| formula | space group | method | result |
|---|---|---|---|
| CsHg2F8 | #71 | HSE06 hybrid DFT | computed electronic band gap 0.00 eV |
| Sr2Cu3Zn2 | #12 | r2SCAN meta-GGA | Im ε_inter at ħω = 3 eV 8.0; Im ε_inter at ħω = 5 eV 3.4 |
| ZnNiO2 | R-3m | r2SCAN+U | B_0 202 GPa |
| Y6P5F | C2/m | r2SCAN meta-GGA | mean atomic volume 22.0 Å³ per atom |
| Cs2NaPuAt6 | #225 | r2SCAN+rVV10 | mean atomic volume 49.5 Å³ per atom |
| CmP3O9·3H2O | P-6 | r2SCAN meta-GGA | electron effective mass for density of states calculations 27 m_0; effective density of states in the conduction band at 300 K 3.5e+21 cm^-3; CB1–CB2 separation within the CBM spin channel 0.00 eV; opposite-spin CB edge relative to the overall CB minimum 0.50 eV; valence-band hole effective mass 17 m_0; m*_DOS,h 19 m_0 |
| HoZn2 | #74 | r2SCAN meta-GGA | shortest Zn–Zn bond length 2.54 Å; shortest Ho–Zn distance 3.01 Å |
| EuIr2Ge2 | #139 | r2SCAN meta-GGA | shortest Ir–Ge distance 2.46 Å; shortest Eu–Ge distance 3.24 Å |
| Tl3InAt4 | I4/mmm | r2SCAN+rVV10 | ab-plane hole mass 0.25 m_0; hole eff. mass (c direction) 0.37 m_0 |
| Ca2MnNi3As4 | #115 | r2SCAN meta-GGA | volume dependence of the magnetic moment, ∂ln m/∂ln V 0.50; bulk modulus 96.3 GPa |
| Ag3Cu2F7 | I4/mmm | r2SCAN+U | formation energy -1.49 eV/atom |
| ScCo2RuC | #123 | r2SCAN meta-GGA | total magnetic moment per atom 0.00 μB/atom |